DFT results

Compound; Functional; Remark; Result
hafnium nitride (100) [Fm-3m] on HZO(001) [P2₁] [ferroelectric hafnia (100)]; r2SCAN+rVV10; this method failed a lab check: work of separation; W_sep 2.24 J m-2
film of magnesium telluride (11-20) [P6₃mc] on strontium titanate (100) [Pm-3m]; r2SCAN+rVV10 with HSE06 band edges; -; "valence band offset (MgTe relative to SrTiO₃) 2.72 eV; conduction band offset (MgTe relative to SrTiO₃) 2.50 eV"
zinc telluride (110) [F-43m] on silver oxide (110) [Pn-3m]; r2SCAN+rVV10; -; "W_sep 0.873 J m-2; closest atomic contact across the interface 1.88 Å; interface dipole potential 0.302 eV"
Bi₂TeO₅(100) [Aem2] contacted by calcium(100) [Fm-3m]; r2SCAN+rVV10 with HSE06 band edges; this method failed a lab check: a barrier's change between two metals on one substrate; "Φ_Bn 0.894 eV; Φ_Bp 2.19 eV"
film of arsenic telluride (001) [C2/m] on lanthanum oxyfluoride (101) [P4/nmm]; r2SCAN+rVV10 with HSE06 band edges; -; "valence band offset (As₂Te₃ relative to LaOF) 2.15 eV; conduction band offset (As₂Te₃ relative to LaOF) -3.58 eV"
film of calcium fluoride (111) [Fm-3m] on antimony telluride (0001) [R-3m]; r2SCAN+rVV10 with HSE06 band edges; -; "valence band offset (CaF₂ relative to Sb₂Te₃) -5.27 eV; conduction band offset (CaF₂ relative to Sb₂Te₃) 4.01 eV"
WTeSe/zirconium nitride bromide bilayer; r2SCAN+rVV10 with HSE06 band edges; -; conduction band offset (WTeSe relative to ZrNBr) 0.539 eV
Fm-3m CoSi2(111) on Fm-3m BaO(100); r2SCAN+rVV10 with HSE06 band edges; this method failed a lab check: a barrier's change between two metals on one substrate; "Φ_Bn 1.56 eV; Φ_Bp 1.66 eV"
Ba₀.₅Sr₀.₅Zr₀.₂₅Sn₀.₇₅O₃/strontium stannate interface (substrate: KNbO₃(001)); a dielectric-dependent hybrid+SOC; this method failed a lab check: barrier for electrons; conduction band offset (SrSnO₃ relative to Ba₀.₅Sr₀.₅Zr₀.₂₅Sn₀.₇₅O₃) -0.898 eV
yttrium oxyfluoride (0001) (rhombohedral oxyfluoride type)–Cu₃Au(111) interface; r2SCAN+rVV10; -; vertical distance across the interface 2.71 Å
CaMg₂As₂(10-11) [P-3m1] contacted by titanium disilicide (010) [Fddd], coincidence cell 2; r2SCAN+rVV10 with HSE06 band edges; this method failed a lab check: a barrier's change between two metals on one substrate; "Φ_Bn 0.797 eV; Φ_Bp 1.05 eV"
Nb₃Te(110) [Pm-3n] on titanium nitride (100) [Fm-3m]; r2SCAN+rVV10; -; "W_sep 2.95 J m-2; closest atomic contact across the interface 2.04 Å; work function of Nb₃Te minus that of TiN 0.766 eV"
cadmium selenide (0001)A [P6₃mc] on CaMg₂As₂(0001) [P-3m1]; r2SCAN+rVV10; -; "W_sep 1.09 J m-2; closest atomic contact across the interface 2.65 Å; interface dipole potential 0.785 eV"
film of copper(I) iodide (10-10) [P6₃mc] on tin dioxide (110) [P4₂/mnm]; r2SCAN+rVV10 with HSE06 band edges; -; "valence band offset (CuI relative to SnO₂) 2.59 eV; conduction band offset (CuI relative to SnO₂) 2.33 eV"
film of zinc tin arsenide (100) [I-42d] on gallium oxide (100) [C2/m], coincidence cell 2; r2SCAN+rVV10 with HSE06 band edges; -; "valence band offset (ZnSnAs₂ relative to Ga₂O₃) 3.35 eV; conduction band offset (ZnSnAs₂ relative to Ga₂O₃) -0.179 eV"
film of hexaindium heptasulfide (100) [P2₁/m] on barium titanate (11-20) [R3m]; r2SCAN+rVV10 with HSE06 band edges; -; "valence band offset (In₆S₇ relative to BaTiO₃) 3.13 eV; conduction band offset (In₆S₇ relative to BaTiO₃) 0.164 eV"